freestanding (011)-oriented ZrO2 thin film 4 cation layers thick, cut from the ferroelectric orthorhombic Pca2_1 phase, polar c axis, 1×2 supercell, 1 O²⁻ added to the positive surface and as many removed from the negative surface per 76 Å² cell, surfaces labeled by the as-cut polarization | r²SCAN+rVV10 (remark: not checked against measurements; the film left that phase as it relaxed, and what it became depends on the search) | average cation Bader charge in cation layer 1 (counted from the positive polar surface): 2.61 e | average cation Bader charge in cation layer 2 (counted from the positive polar surface): 2.63 e | average cation Bader charge in cation layer 3 (counted from the positive polar surface): 2.65 e | average cation Bader charge in cation layer 4 (counted from the positive polar surface): 2.60 e
freestanding (010)-oriented Hf0.5Zr0.5O2 thin film 6 cation layers thick, cut from the ferroelectric orthorhombic Pca2_1 phase, polar c axis, alternating Hf/Zr planes, 2 × (O → NH) per 27 Å² surface cell on each side | r²SCAN+rVV10 (remark: not checked against measurements) | average net cation charge from Bader analysis in cation layer 1 from the surface, mean of both surfaces: 2.50 e | average net cation charge from Bader analysis in cation layer 2 from the surface, mean of both surfaces: 2.62 e | average net cation charge from Bader analysis in cation layer 3 from the surface, mean of both surfaces: 2.67 e